formula, space group, system, theory, theoretical band-gap energy [eV]
H1 Nb1 S2, R3m, -, r²SCAN, 1.8
In2 Pb1 Te4, I422, -, GGA-PBEsol, 0.5
Mg4 P3 Rb1, R-3m, -, r²SCAN, 1.6
ZrIrCo4, F-43m, +1% uniaxial strain along [001], HISS, 0.0
C2H2BClF3N, P-1, under 0.5 GPa pressure, r2SCAN+D3(BJ)-ATM, 5.1
Cd4 O1 S3, Pmn2_1, -1.5% strain applied along the [100] axis, LC-ωPBE, 6.7
Ge2 Nb1 Si4 W2, Fmm2, -2.25% strain applied along the [010] axis, HSE12+SOC, 0.0
Ta2W3Ni, C2, at 8 GPa, SCAN+rVV10, 0.0